1. Ag2CdSiSSe3 in Cm: LDA computed maximum bandgap in the neighbourhood of the Fermi energy 0.209 eV, computed E_LUMO − E_HOMO 0.209 eV
2. (100)-oriented tetragonal Pt-Sn compound Pt2Sn surface in I4/mmm, #139, film thickness 9.8 Å: r²SCAN+SOC electronic DOS in a window of about ±0.2 eV centered on the Fermi energy 0.461 states/eV per atom